| crystal | space group | case | theory | remark | equilibrium activation energy for diffusion by the Hf vacancy mechanism, relative to its most stable site (Hf-rich limit) [eV] | equilibrium activation energy Q for diffusion via N vacancies in the Hf-rich limit, measured from its lowest-energy site [eV] | equilibrium activation energy Q for diffusion via Hf vacancies in the N-rich limit, measured from its lowest-energy site [eV] | equilibrium activation energy for diffusion by the N vacancy mechanism, relative to its most stable site (N-rich limit) [eV] |
|---|---|---|---|---|---|---|---|---|
| hafnium(III) nitride (HfN) | Fm-3m, cubic | Ni dissolved, chemical potentials bounded by the elemental phases or spontaneous vacancy formation, competing compounds not considered | DFT-r2SCAN | this method missed its lab check | 4.74 | 3.21 | 2.91 | 4.92 |